r2SCAN+rVV10 shifted to the HSE06 gap run on PuAg2Rb2S4 (C2/m, no. 12) finished: n(0) = 2.50, ε_inf = 6.26, n(589 nm) = 2.16, static electronic birefringence = 0.433, 589 nm birefringence = 0.420, energy at which direct absorption first reaches 1 per micrometre = 1.47 eV